Simulation summary

TiIrCuAl (space group F-43m); vdW-DF3-opt1; electronic density of states near the Fermi level (within about 0.4 eV): 0.656 states/eV per atom